Computed values

[hybrid DFT (HSE06)] BeZn7Te8 (space group Amm2), Ga_{Zn} center (site 2 of 4), substituted fraction x = 1/14: computed widest gap near the Fermi level = 1.117 eV, computed gap between filled and empty levels = 0.000 eV